* Fr5HF4 [I4/m], neutral Fr vacancy (next to 4 F and 2 H), 30-atom cell: HSE06 mean outward shift of the defect site's first shell of neighbours 0.379 Å, largest shift of a host atom 0.416 Å
* In2MnZr6 [P-62m, hexagonal], neutral manganese on the indium site (MnIn), 27-atom cell: r2SCAN mean outward shift of the defect site's first shell of neighbours -0.141 Å, largest shift of a host atom 0.377 Å
* YbNi4P2 [P42/mnm], neutral P vacancy, 28-atom cell: r2SCAN mean outward shift of the defect site's first shell of neighbours 0.063 Å, largest shift of a host atom 0.239 Å
* ordered TaAs0.4P0.6 [P-6m2, hexagonal], neutral phosphorus on the arsenic site (PAs), 30-atom cell: r2SCAN mean outward shift of the defect site's first shell of neighbours -0.047 Å, largest shift of a host atom 0.047 Å
* MgMo2Si2 [P4/mbm, tetragonal], neutral magnesium on the molybdenum site (MgMo), 30-atom cell: r2SCAN mean outward shift of the defect site's first shell of neighbours 0.040 Å, largest shift of a host atom 0.045 Å
* F6LiTc [Fm-3m, cubic], neutral lithium monovacancy (VLi), 32-atom cell: r2SCAN mean outward shift of the defect site's first shell of neighbours 0.058 Å, largest shift of a host atom 0.058 Å
* Sr2Ni4GeSi [P-3m1], neutral Ni vacancy (next to 3 Ni and 3 Si), 32-atom cell: r2SCAN mean outward shift of the defect site's first shell of neighbours 0.010 Å, largest shift of a host atom 0.160 Å
* AgPt8 [I4/mmm, tetragonal], neutral platinum monovacancy (VPt) (next to 10 Pt), 27-atom cell: r2SCAN mean outward shift of the defect site's first shell of neighbours -0.089 Å, largest shift of a host atom 0.394 Å
* MgZrAu6 [C2/m], neutral Au vacancy (next to 8 Au, 2 Mg and 2 Zr), 32-atom cell: r2SCAN mean outward shift of the defect site's first shell of neighbours -0.060 Å, largest shift of a host atom 0.138 Å
* AsCuSe [Pnma, orthorhombic], neutral selenium monovacancy (VSe), 24-atom cell: r2SCAN mean outward shift of the defect site's first shell of neighbours 0.283 Å, largest shift of a host atom 0.512 Å
* MgO6Sn3Zn2 [Cm, monoclinic], neutral magnesium on the zinc site (MgZn) (site 1 of 2), 24-atom cell: r2SCAN+D3(BJ) mean outward shift of the defect site's first shell of neighbours 0.024 Å, largest shift of a host atom 0.064 Å
* Cu7Zn [Fm-3m, cubic], neutral zinc on the copper site (ZnCu) (next to 10 Cu and 2 Zn), 32-atom cell: r2SCAN mean outward shift of the defect site's first shell of neighbours 0.015 Å, largest shift of a host atom 0.041 Å
* ordered CdSe0.125Te0.875 [Fmm2, orthorhombic], neutral cadmium monovacancy (VCd) (site 1 of 4), 32-atom cell: r2SCAN mean outward shift of the defect site's first shell of neighbours -0.203 Å, largest shift of a host atom 0.250 Å
* C2Hf3N3Ti2 [Imm2, orthorhombic], neutral titanium monovacancy (VTi) (next to 4 C and 2 N), 50-atom cell: r2SCAN mean outward shift of the defect site's first shell of neighbours 0.117 Å, largest shift of a host atom 0.147 Å
* BFS [P2_1/m, monoclinic], neutral boron monovacancy (VB), 24-atom cell: r2SCAN+D3(BJ) mean outward shift of the defect site's first shell of neighbours -0.979 Å, largest shift of a host atom 1.773 Å
* Sc4InAl2N7 [Cm], neutral Sc vacancy (site 4 of 4), 42-atom cell: r2SCAN mean outward shift of the defect site's first shell of neighbours 0.131 Å, largest shift of a host atom 0.221 Å